crystal  space group  system  theory  remark  result
cubic HgSnCs2Br6  Fm-3m  V_{Sn}⁰ defect, supercell of 40 atoms  MS1  doubtful: the moment doesn't fit the electron count, so bands are partly filled on this k-mesh  calculated maximum gap around the Fermi energy 0.614 eV; calculated E_LUMO − E_HOMO 0.000 eV
K4H3F  I4/mmm  neutral F vacancy, 32-atom cell  HSE06  -  calculated maximum gap around the Fermi energy 2.857 eV; calculated E_LUMO − E_HOMO 1.199 eV; net μ_spin per cell 1 μB; highest spin magnetic moment among all atomic sites 0.015 μB
monoclinic Mn2RaO3  C2/m  F_{i}⁰ defect, supercell of 36 atoms  DD-PBE0  -  calculated maximum gap around the Fermi energy 2.157 eV; calculated E_LUMO − E_HOMO 2.157 eV; net μ_spin per cell 1 μB; highest spin magnetic moment among all atomic sites 4.235 μB
Ga3NP2  Imm2  neutral Ga-on-P antisite, 30-atom cell  GGA-PBEsol  -  calculated maximum gap around the Fermi energy 0.238 eV; calculated E_LUMO − E_HOMO 0.238 eV